Computed values

MgSiTe3 (R3m, No. 160) / DFT-r2SCAN / density of states within about 0.4 eV of the Fermi level 0.473 states/eV per atom
KLaMoO4 (P4/nmm) / vdW-DF-C09 / density of states within about 0.4 eV of the Fermi level 0.474 states/eV per atom / spin polarisation near the Fermi level 35.51 % / largest spin moment on one atom 0.725 μB
InFe3O4Cl4, sheet / DFT-PBE (remark: not the ground state; doubtful) / density of states within about 0.4 eV of the Fermi level 0.473 states/eV per atom / spin polarisation near the Fermi level -45.44 %
(10-10)-oriented WAs surface (P6_3mc, No. 186), 10.5-Å-thick slab / r²SCAN+rVV10 / density of states within about 0.4 eV of the Fermi level 0.440 states/eV per atom
ordered Sn0.125Ge0.625Si0.25 (P3m1, No. 156), As on the Sn site, substituted fraction x = 1/4 / GFN1-xTB (tight binding) / density of states within about 0.4 eV of the Fermi level 0.154 states/eV per atom
NbW2MoSi8 (Cmmm, No. 65) / DFT-PBEsol (remark: doubtful: the average over energy may be far from the value at the Fermi level itself, and can even change the other way) / density of states within about 0.4 eV of the Fermi level 0.235 states/eV per atom
ordered Ge0.125Si0.875 (R3, No. 146), neutral Ge self-interstitial, 32-site supercell / vdW-DF / density of states within about 0.4 eV of the Fermi level 0.206 states/eV per atom
Hf2TiC3 (P-3m1, No. 164), neutral Ti-on-Hf antisite, 24-site supercell / r²SCAN+rVV10 / density of states within about 0.4 eV of the Fermi level 0.131 states/eV per atom
ordered Hf0.25Ti0.75N (Cmmm, No. 65), neutral Hf-on-Ti antisite (site 1 of 2), 32-site supercell / DFT-PBEsol / density of states within about 0.4 eV of the Fermi level 0.386 states/eV per atom
C15 YIr2 (Fd-3m, No. 227), neutral interstitial H, 24-site supercell / DFT-PBE (remark: doubtful: the average over energy may be far from the value at the Fermi level itself, and can even change the other way) / density of states within about 0.4 eV of the Fermi level 0.691 states/eV per atom
Si2CGe (P3m1, No. 156) / r²SCAN+D3(BJ) / density of states within about 0.4 eV of the Fermi level 0.227 states/eV per atom
Pt3Ni4Ge3Si (P3m1, No. 156), Sb on the Ge site (next to 3 Ni and 3 Pt), 11.1% Sb doping / DFT-r2SCAN / density of states within about 0.4 eV of the Fermi level 0.348 states/eV per atom
Ti2IrPtSi4 (Pm, No. 6), Hf on the Ti site (site 2 of 2), substituted fraction x = 1/8 / DFT-PBE / density of states within about 0.4 eV of the Fermi level 0.455 states/eV per atom
HgBa2CuO4 (P4/mmm, No. 123), Bi on the Hg site, substituted fraction x = 1/4 / DFT-PBEsol / density of states within about 0.4 eV of the Fermi level 0.173 states/eV per atom
BaTi2As2O (P4/mmm, No. 123), neutral As self-interstitial, 24-site supercell / DFT-PBEsol / density of states within about 0.4 eV of the Fermi level 0.487 states/eV per atom
LiAgTaNbTe6 (Cm, No. 8) / DFT-PBEsol / density of states within about 0.4 eV of the Fermi level 0.258 states/eV per atom / energy of mixing from LiAgTa2Te6 and LiAgNb2Te6 in the C2/m structure -0.288 meV/atom